Computed values

| formula | system | functional | remark | result |
|---|---|---|---|---|
| hydroxylated m-HfO2(-111) with terminal and bridging OH coverages of 2.3 and 2.3 nm⁻² | Hf atom (in C4H12HfN2; bonded to 2 N, and to 4 O of the surface) of the adsorbed product of the step O-H* + O-Hf(NMe2)3* → (O)2Hf(NMe2)2* + HNMe2 (earlier: Hf(NMe2)4 binds at O-H and loses NMe2 as HNMe2), adsorbed at a surface density of 0.76 × 10¹⁴ per cm² | PBEsol ΔSCF on r2SCAN+rVV10 geometries | not checked against measurements; the product may have lower forms; less sure for a transition metal in a compound | ΔBE(Hf 4f7/2) vs. Hf bound to 4 N in Hf(NMe2)4(g) 0.12 eV |
| α-cristobalite SiO2(101) with 4.9 single silanols per nm² | Hf atom (in HHfI2O; bonded to O and 2 I, and to 2 O of the surface) of the adsorbed product of the step O-HfI3* + H2O → O-HfI2(OH)* + HI (earlier: HfI4 binds at O-H and loses I as HI), coverage 0.61 per nm² | r2SCAN ΔSCF on r2SCAN+rVV10 geometries | not checked against measurements; the product may have lower forms; less sure for a transition metal in a compound | Hf 4f7/2 XPS peak shift in binding energy, referenced to Hf with 4 bonded I neighbours in HfI4 vapour -0.36 eV; initial-state component of the Hf 4f7/2 binding energy shift with respect to Hf coordinated by 4 I atoms in gaseous HfI4 -0.38 eV; screening term in ΔE_B(Hf 4f7/2) relative to Hf bound to 4 I in HfI4(g) 0.02 eV |
| Si0.5Ge0.5(100)-(2×1) slab whose dimer atoms each carry one H | Hf atom (in C9H24HfN3; bonded to 3 N, and to Si of the surface) of the adsorbed product of the step Si-H* + Hf(NEtMe)4 → Si-Hf(NEtMe)3* + HNEtMe, adsorbed at a surface density of 0.82 × 10¹⁴ per cm² | r2SCAN ΔSCF on r2SCAN+rVV10 geometries | not checked against measurements; one random arrangement of the alloy; the product may have lower forms; less sure for a transition metal in a compound | Hf 4f7/2 core-level shift with respect to Hf bound to 4 N in gas-phase TEMAH -0.12 eV; initial-state part of the Hf 4f7/2 shift (relative to Hf bonded to 4 N in gaseous Hf(NEtMe)4) 1.23 eV; final-state (screening) part of the Hf 4f7/2 shift (relative to Hf bonded to 4 N in gaseous Hf(NEtMe)4) -1.35 eV |
| Si3N4(0001) (β phase, NH2: 6.0 nm⁻², NH: 6.0 nm⁻²) | Hf atom (in ClH7HfN3Si; bonded to 3 N, and to 4 N of the surface) of the adsorbed product of the step Hf-N-H* + SiH2Cl2 → Hf-N-SiH2Cl* + HCl (earlier: HfCl4 binds at N-H and loses Cl as HCl, then NH3 replaces the grafted group's Cl with NH2, releasing HCl (three times)), adsorbed at a surface density of 0.67 × 10¹⁴ per cm² | r2SCAN ΔSCF on r2SCAN+rVV10 geometries | not checked against measurements; the product may have lower forms; less sure for a transition metal in a compound | Hf 4f7/2 XPS peak shift in binding energy, referenced to Hf with 4 bonded Cl neighbours in HfCl4 vapour -4.92 eV; initial-state component of the Hf 4f7/2 binding energy shift with respect to Hf coordinated by 4 Cl atoms in gaseous HfCl4 -3.69 eV; screening term in ΔE_B(Hf 4f7/2) relative to Hf bound to 4 Cl in HfCl4(g) -1.23 eV |
| hydroxylated monoclinic ZrO2(-111), with 4.5 bridging OH per nm² | Hf atom (in C12H33HfN4; bonded to 4 N, and to 2 O of the surface) of reacted Hf(NEtMe)4 (turned into C12H33HfN4 (with H from the slab, on O and Zr)), coverage 0.75 per nm² | HSE06 ΔSCF on r2SCAN+rVV10 geometries | not checked against measurements; other products may be lower; less sure for a transition metal in a compound | Hf 4f7/2 core-level shift with respect to Hf bound to 4 N in gas-phase TEMAH 0.58 eV |